Simulation summary

We ran r2SCAN on an O atom (bonded to 3 In and 1 Zn; 3.37 Å from the defect) at interstitial H (charge -1; as H on metal; nearest metals Zn at 1.7 Å, In at 1.9 Å, Zn at 3.0 Å, Ga at 3.3 Å and Ga at 3.5 Å) in amorphous InGaZnO4 of low density (5.53 g/cm³) (remark: such values missed their lab check; a learned potential made the glass; usually not the lowest form at this charge) and found that its ¹⁷O C_Q is -2.18 MHz and its asymmetry parameter of the nuclear quadrupole interaction is 0.08.

When an O atom (bonded to 1 In and 2 Zn; 3.29 Å from the defect) at an O vacancy (charge 0; the missing O was bonded to 1 Ga and 2 Zn; nearest metals Zn at 1.6 Å, Ga at 1.6 Å, Zn at 2.2 Å, Zn at 2.6 Å and Ga at 3.3 Å) in amorphous mixed oxide of indium, gallium and zinc in the atomic proportions 1:3:6 is calculated with LAK on r2SCAN geometries (remark: such values missed their lab check; a learned potential made the glass), the ¹⁷O C_Q is 4.30 MHz.

We ran LAK on r2SCAN geometries on an O atom (bonded to 2 In and 1 Zn; 3.30 Å from the defect) at interstitial H (charge -1; as H on metal; nearest metals In at 1.7 Å, Zn at 2.3 Å, Ga at 3.0 Å, In at 3.4 Å and In at 3.4 Å) in amorphous mixed oxide of indium, gallium and zinc in the atomic proportions 2:1:1 (remark: such values missed their lab check; a learned potential made the glass; usually not the lowest form at this charge) and found that its ¹⁷O C_Q is 4.08 MHz.

When an O atom (bonded to 3 In and 1 Zn at 2.00 to 2.29 Å) in non-crystalline In-Zn oxide of metal composition In:Zn = 5:1 (defect-free, quenched sample 1) is calculated with r2SCAN (remark: such values missed their lab check; a learned potential made the glass), the ¹⁷O C_Q is -2.31 MHz and the asymmetry parameter of the nuclear quadrupole interaction is 0.40.

We ran HSE06 on r2SCAN geometries on an O atom (bonded to 1 In, 1 Ga and 2 Zn at 1.92 to 2.22 Å) in amorphous mixed oxide of indium, gallium and zinc in the atomic proportions 3:1:2 (defect-free, quenched sample 6) (remark: such values missed their lab check; a learned potential made the glass) and found that its ¹⁷O C_Q is 3.21 MHz.

When an O atom (bonded to 2 In and 1 Zn; 3.63 Å from the defect) at an O vacancy (charge +2; the missing O was bonded to 1 In, 1 Ga and 1 Zn; nearest metals Zn at 2.4 Å, In at 2.9 Å, Ga at 3.2 Å, Ga at 3.3 Å and Ga at 3.4 Å) in amorphous mixed oxide of indium, gallium and zinc in the atomic proportions 1:3:2 is calculated with HSE06 on r2SCAN geometries (remark: such values missed their lab check; a learned potential made the glass), the ¹⁷O C_Q is 5.15 MHz.

We ran r2SCAN with semicore states on an O atom (bonded to 4 In at 2.06 to 2.34 Å) in amorphous mixed oxide of indium, gallium and zinc in the atomic proportions 2:2:1 (defect-free, quenched sample 4) (remark: such values missed their lab check; a learned potential made the glass) and found that its ¹⁷O C_Q is -2.23 MHz.

When an O atom (bonded to 2 In and 1 Ga at 1.87 to 2.39 Å) in amorphous mixed oxide of indium, gallium and zinc in the atomic proportions 4:2:3 (defect-free, quenched sample 4) is calculated with LAK on r2SCAN geometries (remark: such values missed their lab check; a learned potential made the glass; the sign means little, as η is near 1), the ¹⁷O C_Q is 3.03 MHz.

We ran r2SCAN on an O atom (bonded to 3 In at 2.04 to 2.10 Å) in amorphous In-Ga oxide (In:Ga = 1:1) (defect-free, quenched sample 1) (remark: such values missed their lab check; a learned potential made the glass) and found that its ¹⁷O C_Q is 5.17 MHz and its asymmetry parameter of the nuclear quadrupole interaction is 0.52.

We ran r2SCAN on an O atom (bonded to 3 In and 1 Zn; 3.07 Å from the defect) at an O vacancy holding two H (charge +2; as one H on metal and a hydroxyl; the missing O was bonded to 4 In; nearest metals In at 2.0 Å, In at 2.1 Å, In at 2.4 Å, In at 2.6 Å and In at 3.5 Å) in non-crystalline In-Zn oxide of metal composition In:Zn = 1:1 (remark: such values missed their lab check; a learned potential made the glass) and found that its ¹⁷O C_Q is 2.80 MHz and its asymmetry parameter of the nuclear quadrupole interaction is 0.44.

When an O atom (bonded to 2 In and 2 Zn at 1.94 to 2.29 Å) in amorphous mixed oxide of indium, gallium and zinc in the atomic proportions 1:1:2 (defect-free, quenched sample 2) is calculated with r2SCAN (remark: such values missed their lab check; a learned potential made the glass), the ¹⁷O C_Q is 1.95 MHz and the asymmetry parameter of the nuclear quadrupole interaction is 0.71.

When an O atom (bonded to 2 In and 2 Zn at 1.99 to 2.18 Å) (the higher in coupling of 2 such) in non-crystalline In-Zn oxide of metal composition In:Zn = 1:3 (defect-free, quenched sample 3) is calculated with LAK on r2SCAN geometries (remark: such values missed their lab check; a learned potential made the glass), the ¹⁷O C_Q is 1.54 MHz.

When an O atom (bonded to 3 In; to 3 In and 1 Ga without the defect; 2.72 Å from the defect) at an O vacancy holding one H (charge +1; as H on metal; the missing O was bonded to 1 In and 2 Ga; nearest metals Ga at 1.8 Å, In at 2.3 Å, Ga at 2.7 Å, In at 3.6 Å and In at 3.6 Å) in amorphous mixed oxide of indium, gallium and zinc in the atomic proportions 4:1:1 is calculated with r2SCAN (remark: such values missed their lab check; a learned potential made the glass; the sign means little, as η is near 1), the ¹⁷O C_Q is 3.20 MHz and the asymmetry parameter of the nuclear quadrupole interaction is 0.92.

We ran HSE06 on r2SCAN geometries on an O atom (bonded to 4 In; 2.60 Å from the defect) at interstitial H (charge +1; as a hydroxyl; nearest metals In at 2.5 Å, In at 2.6 Å, In at 2.9 Å, In at 3.1 Å and In at 3.3 Å) in amorphous In2O3 (remark: such values missed their lab check; a learned potential made the glass; the structure isn't a minimum in HSE06) and found that its ¹⁷O C_Q is -2.51 MHz.